DFT results

Within r2SCAN, hexagonal AsGa₂Ni₃ (space group P-6m2) is found to have a cell volume per atom of 14 Å³ per atom.
orthorhombic B₄IrRuZr₂ (space group Pmn2₁) was studied in r2SCAN, where its modulus of rigidity (G) equals 127.6 GPa and its Young's modulus E equals 327 GPa.
Within r2SCAN+U, triclinic Fe₃Mo₅O₁₂ (space group P1) is found to have a formation energy from the elements of -1.8 eV/atom.
orthorhombic Ca₂O₅Ru (space group P2₁2₁2₁) was studied in HSE06, where its calculated VBM–CBM gap equals 1.8 eV.
cubic SiTa (space group P2₁3) was studied in r2SCAN, where its cell volume per atom equals 16 Å³ per atom.
tetragonal BeI₄Sr (space group I4₁/a) was studied in diffusion Monte Carlo on cohesion (with LDA's fixed nodes, against r2SCAN), where its change in cohesive energy on going from DFT to diffusion QMC equals 0.03 eV/atom.
orthorhombic GeIn₈Te₁₄ (space group P222₁) was studied in r2SCAN+rVV10, where its density equals 5.63 g/cm^3 and its E_coh equals 2.97 eV/atom.
monoclinic GeO₃Ru (space group C2/c) was studied in r2SCAN, where its cell volume per atom equals 11 Å³ per atom.
monoclinic ordered GaAs₀.₈P₀.₂ (space group P2₁) was studied in r2SCAN+rVV10, where its net spin moment equals 0.0 Bohr magnetons per atom.
Within r2SCAN, Mg2NbN3 (space group P42/mnm) is found to have a density of 3.16 g/cm^3, a signed distance to the hull of all other phases (positive above) of 178 meV atom⁻¹ and an E_coh of 5.10 eV/atom.
Within r2SCAN+rVV10, hexagonal lithium astatide (LiAt) (space group P6₃/mmc) is found to have a density of 6.17 g/cm^3 and a signed distance to the hull of all other phases (positive above) of -801 meV atom⁻¹.
rhombohedral O₂RbY (space group R-3m) was studied in DD-RSH-CAM with spin-orbit coupling, where its calculated VBM–CBM gap equals 6.8 eV.
monoclinic CMg₂N₂O (space group C2/c) was studied in r2SCAN+rVV10, where its cell volume per atom equals 11 Å³ per atom.
orthorhombic AlF₇Sn (space group Cmcm) was studied in HSE06, where its calculated VBM–CBM gap equals 5.0 eV.
monoclinic Ba₃N₄Sn₃ (space group P2₁) was studied in r2SCAN, where its cell volume per atom equals 26 Å³ per atom.
tetragonal Co₂Pd₁₃Ti₅ (space group P4/mmm) was studied in r2SCAN (remark: the magnetic order is undecided), where its maximum local moment m_max equals 1.66 μ_B, its volume magnetization μ_0M equals 0.00 T, its magnitude of the spin polarization at the Fermi level equals 0.00 % and its FM stabilisation energy against the most favourable competing order equals 0.0 meV per magnetic atom.